{"formula": "Pd at the Mo(001)/TiN(001) coincidence interface", "case": "most stable solute position, Γ = 1/0.79 atoms/nm², 8:9 interface supercell, twisted by 45°, TiN lattice strained -0.7% and -0.7%", "xc": "DFT-r2SCAN", "remark": "an idealized interface, with no sites tried inside the TiN", "shortest Pd–Ti interatomic distance involving the solute [angstrom]": 2.52, "shortest Pd–Mo interatomic distance involving the solute [angstrom]": 2.69, "shortest Pd–N interatomic distance involving the solute [angstrom]": 3.35, "atoms-in-molecules (AIM) charge of the Pd solute atom [e]": -1.09, "Hirshfeld magnetic moment of the Pd solute [Bohr magnetons]": 0.00, "palladium solute atomic volume from Voronoi analysis [Å³]": 15.8}